Formula, Symmetry, Theory, Remark, Formation energy referenced to the P-3m1 phases of NbSnS₂Se₂ and NbTiS₂Se₂ [meV atom⁻¹]
Nb₂TiSnS₄Se₄, C2/m, rMS-RPBEl, doubtful: it includes the strain energy of another functional's geometry, 23.78